Simulation summary

Compound, Case, Method, Remark, C 1s core-level binding energy relative to EF (calibrated against one experimental peak) [eV]
adsorbate-free CoSi2(111) cut to expose an intact Si-Co-Si sandwich layer, "C atom (in C5MoO5; bonded to O and Mo; one of 5 alike) of reacted Mo(CO)6 (split into C5MoO5 (on Co and Si) and CO (on Co)), at a coverage of 0.91/nm²", RPBE ΔSCF on r²SCAN+rVV10 geometries, "its lab check passed, but had no case like this; other products may be lower", 285.86